DFT results

crystal	space group	method	result
HfZrON2	I4mm	DFT (r2SCAN)	cell volume per atom 18 Å³/atom
NiRu3Rh2	P-1	DFT (r2SCAN)	local magnetic moment on Ni 0.39 μB
Ni3Cr2Ti(PO4)6	R3	hybrid DFT (HSE06)	calculated energy gap 0.1 eV
Ca2Ag3Al	Fmmm	DFT (r2SCAN)	Re(ε) at 633 nm -9.8; absorptive part ε_2 of the complex permittivity for 633 nm light 9.3
La2RhIrP2O2	P-4m2	DFT (r2SCAN)	bulk modulus B 108 GPa
La3Pt8Au	R3m	DFT (r2SCAN)	interband part of Im ε(ω) at a photon energy of 3 eV 15; interband part of Im ε(ω) at a photon energy of 5 eV 9.6
RbV5Se8	C2/m	DFT (r2SCAN)	formation enthalpy -1.1 eV atom⁻¹
Ca4AgZn3	Pmm2	DFT (r2SCAN)	resistivity × MFP, worst axis 23.4 ×10⁻¹⁶ Ω m²